First-principles data

* Ga2InAlO6 (space group Cm): PBEsol theoretical density 5.586 g cm⁻³, mean nearest-neighbor separation 1.858 Å, lattice parameter a 12.53 Å, unit-cell edge length b 3.110 Å, unit-cell edge length c 5.904 Å, conventional-cell β 102.9 °
* Zr₃CN₂ (space group #164), neutral Zr vacancy (V_Zr) (site 3 of 3), pure-element reservoirs, 36-atom supercell: AM05 (remark: doubtful: it includes the strain energy of another functional's geometry) energy of formation 3.90 eV
* Pb₂SnSe₂Te (space group #12), Sb replacing Sn (Sb_Sn), 1 out of 5: PBEsol lattice parameter a 7.547 Å, unit-cell edge length b 13.09 Å, unit-cell edge length c 4.349 Å, avg. dopant–NN distance (6 neighbors) 2.955 Å, change in cell volume per atom 0.754 %
* NiPtGeSi (space group #11): PBE density of states within about 0.2 eV of the Fermi energy 0.372 states/eV per atom
* AlGa₂N₂Sb (space group #8): PBE average distance from Sb to its 4 nearest neighbors 2.817 Å
* Sn2S3Se (space group Ima2): HSE06 computed widest DOS gap near the Fermi level EF 1.504 eV, computed energy of the lowest unoccupied state relative to the highest occupied state 1.504 eV
* AlIn₆BN₂P₆ (space group #44): PBE average distance from B to its 4 nearest neighbors 2.063 Å
* cubic KBH4 (space group F-43m), (110) surface, 9.4 Å film: PBE shortest interatomic distance 1.227 Å
* W₄Ge₃Si₅ (space group #38), neutral W vacancy (V_W) (next to 6 Ge and 4 Si), pure-element reservoirs, 24-atom supercell: r2SCAN+SOC (remark: doubtful: it includes the strain energy of another functional's geometry) energy of formation 2.61 eV
* FeB-type HfSi(100) surface, 10.4 Å thick layer: PW91 density of states within about 0.2 eV of the Fermi energy 0.506 states/eV per atom
* AlTi₃N₄ (space group #215), neutral Al vacancy (V_Al), supercell size: 32 atoms: PBEsol density of states within about 0.4 eV of the Fermi energy 0.493 states/eV per atom
* NaNO2 (space group Imm2), (100) surface, 7.1 Å film: PET-OMat-S+D3(BJ) (machine-learned potential) γ_surf 0.33 J/m²